First-principles data

Task: estimate the r2SCAN result for CaZn(CO3)2 [R-3].
Answer: slope of E<sub>g</sub> versus pressure 24.8 meV/GPa, theoretical change in band gap per unit volumetric strain -2.50 eV and bulk modulus B 101 GPa

Task: estimate the r2SCAN+U result for rhombohedral GaTiV<sub>2</sub>O<sub>6</sub> [R3].
Answer: slope of E<sub>g</sub> versus pressure -1.4 meV/GPa, theoretical change in band gap per unit volumetric strain 0.28 eV, theoretical hydrostatic deformation potential of the lowest direct gap (dE/d ln V) 0.20 eV, logarithmic derivative of the magnetic moment with respect to volume 0.23 and bulk modulus B 208 GPa